DFT results

formula	symmetry	theory	heat capacity per unit mass at constant volume and 298 K [J/g·K]
rhombohedral lanthanum lutetium oxide (LaLuO3)	R-3	r2SCAN	0.291
cubic praseodymium(III) oxide	-	r2SCAN	0.319
monoclinic manganese iron cyclotetraphosphate (MnFeP4O12)	C2/c	r²SCAN+U	0.671
Ca7Mg2N6	C2/m	r2SCAN	0.755
NaLiSiF6	P312	r2SCAN	0.988
hexagonal indium iodate (In(IO3)3)	P6_3	r2SCAN	0.390
InCrVF6	P312	r²SCAN+U	0.572
monoclinic Sn2Se3S	Pm	r²SCAN+rVV10	0.280
Sr4FeRuO8	Cmmm	r²SCAN+U	0.456
orthorhombic Ca2ZnSnO5	Cmc2_1	r2SCAN	0.522
orthorhombic Ca3PbH2	Cmcm	r2SCAN	0.322
tetragonal Ba3Sc2O5Se	P4/mmm	r2SCAN	0.357